Si(110), with one F on each top Si atom, etch step (*Si)(*SiF)SiF2 + HF(g) → (*SiF)SiF3 + *SiH (HF breaking the Si-Si back bond; once the site has reacted with 1 F2), 1.25 nm² cell by transition-state theory on HSE06-D3(BJ)//r2SCAN+rVV10 (remark: r2SCAN+rVV10 missed its lab check on barriers) -> log10 of the rate of passage through the TS in s⁻¹ per free site from the gas-phase reactant at 1 Torr and 25 °C -16.8, log10 of the rate of passage through the TS in s⁻¹ per free site from the gas-phase reactant at 1 Torr and 250 °C -8.6, log10 of the rate of passage through the TS in s⁻¹ per free site from the gas-phase reactant at 1 Torr and 600 °C -4.1, log10 of the rate constant in s⁻¹ for passage from the adsorbed state through the TS at 25 °C -10.5, log10 of the rate constant in s⁻¹ for passage from the adsorbed state through the TS at 250 °C -1.1